Calculated properties

H substituting for one Si atom at a depth of 4.6 Å in Si/Ti-terminated C54-TiSi2(131), axes a < b < c, H sits at the side of the vacancy, whose formation is included
functional: rev-vdW-DF2
height of H above the clean surface's top atoms: -4.85 Å
displacement of H from the lattice site: 1.09 Å
distance from H to the nearest Ti: 1.89 Å
distance from H to the nearest Si: 2.14 Å
Bader charge of H: -0.45 e
largest displacement of a host atom: 0.17 Å